The band of the symmetric C-H stretch of CH2 bonded to two C (2 modes per cell) at the reacting site after the step O-H* + SiMe3(NC4H8) → O-SiMe2(NC4H8)* + CH4 on SiO2(101) (α-cristobalite, 4.9 single silanols/nm²) (in-plane cell area of 1.6 nm²) was studied in PBEsol (remark: such values missed their lab check in r2SCAN+rVV10; the product may have lower forms), where its intensity-weighted average harmonic wavenumber equals 2988 cm-1.